Calculated properties

PBEsol gives Mg2YSnN (space group P4/mmm) a D(E) averaged from about 0.2 eV below to about 0.2 eV above EF of 0.103 states/eV per atom, an arithmetic mean of the Voigt and Reuss shear moduli of 66.79 GPa, a Hill Young's modulus EH of 159.7 GPa, a C11 of 142.8 GPa, a C12 of 68.23 GPa and a C13 of 39.28 GPa.

r²SCAN gives Sr2PtPd (space group Fm-3m, No. 225) a D(E) averaged from about 0.2 eV below to about 0.2 eV above EF of 0.142 states/eV per atom, an arithmetic mean of the Voigt and Reuss shear moduli of 24.44 GPa, a Hill Young's modulus EH of 63.93 GPa, a C11 of 88.35 GPa, a C12 of 39.06 GPa and a C44 of 24.30 GPa.

rVV10 gives VWSe3Te (space group P3m1) a D(E) averaged from about 0.2 eV below to about 0.2 eV above EF of 0.179 states/eV per atom, a near-EF spin polarization of -46.91 %, an arithmetic mean of the Voigt and Reuss shear moduli of 25.69 GPa, a Hill Young's modulus EH of 64.70 GPa, a C11 of 136.4 GPa and a C12 of 39.08 GPa.

r²SCAN+SOC predicts that CaYZn2 (space group Fm-3m) has a D(E) averaged from about 0.2 eV below to about 0.2 eV above EF of 0.572 states/eV per atom and an average band velocity magnitude at EF of 5.521 10⁵ m/s.